Calculated properties

monolayer WSe₂ covered by a-Tb₂O₃
functional: DFT-r2SCAN
remark: a learned potential made the glass; this method failed its lab check
density of the insulating layer: 7.695 g cm⁻³
ε∞ of the gate dielectric: 3.812

GaN covered by a-Mg₀.₈Nd₀.₂O₁.₁
functional: r²SCAN with hybrid band edges
remark: a learned potential made the glass; 4f levels left out
valence-band offset (GaN minus Mg₀.₈Nd₀.₂O₁.₁): 1.503 eV

Ru (0001)/NdHg (111) stack
functional: r²SCAN+rVV10
work per unit area to separate the interface into two free surfaces: 3.05 J/m²
closest atomic contact across the interface: 2.51 Å
contact potential difference: 2.50 eV

InP covered by a-Ti₀.₇Hf₀.₃O₂
functional: dielectric-dependent PBE0
remark: a learned potential made the glass; this method failed its lab check
theoretical insulator band gap: 4.917 eV